Simulation summary

the gas-phase dissociation SiCl3(dmp)⁻ → SiCl3 + dmp⁻ (dmp: 3-dimethylaminopropyl) was studied in ωB97M-V//ωB97X-D3(BJ) (remark: not checked against measurements), where its dissociation energy at 0 K equals 4.28 eV.
the gas-phase dissociation InF2Cl⁺ → InF2⁺ + Cl was studied in ωB97M-V//ωB97X-D3(BJ) (remark: not checked against measurements), where its dissociation energy at 0 K equals 0.88 eV.
the gas-phase dissociation BMe2(OiPr)⁺ → BMe2⁺ + OiPr was studied in ωB97M-V//ωB97X-D3(BJ) (remark: not checked against measurements), where its dissociation energy at 0 K equals 2.44 eV.
Within ωB97M-V//ωB97X-D3(BJ), the gas-phase dissociation GaMe(NHtBu)⁻ → Ga(NHtBu) + CH3⁻ (remark: not checked against measurements) is found to have a dissociation energy at 0 K of 2.29 eV.
Within ωB97M-V//ωB97X-D3(BJ), the gas-phase fragmentation [AsOI2]⁺ (rearranged structure) → [AsI2]⁺ + O (remark: not checked against measurements) is found to have a dissociation energy at 0 K of 3.31 eV.
the gas-phase dissociation Mo(PhEt)(CO)⁺ → Mo(PhEt)⁺ + CO (PhEt: ethylbenzene) was studied in ωB97M-V//ωB97X-D3(BJ) (remark: not checked against measurements), where its dissociation energy at 0 K equals 1.48 eV.
Within ωB97M-V//ωB97X-D3(BJ), the gas-phase dissociation CoCl2(NMe3)⁻ → CoCl(NMe3) + Cl⁻ (remark: not checked against measurements) is found to have a dissociation energy at 0 K of 1.64 eV.
Within ωB97M-V//ωB97X-D3(BJ), the gas-phase dissociation Se(SMe)2⁺ → Se(SMe)⁺ + SMe (remark: not checked against measurements) is found to have a dissociation energy at 0 K of 2.55 eV.